Simulation summary

With vdW-DF-C09, we obtain for PdPtGe in Pm a density of states N(E) averaged over approximately E_F ± 0.4 eV of 0.237 states/eV per atom.
Calculations on a silver-on-titanium substitution (Ag_Ti) in TiNbGe2 (titanium niobium germanide) in Amm2 (25% Ag doping) with PBEsol yield a density of states N(E) averaged over approximately E_F ± 0.4 eV of 0.644 states/eV per atom.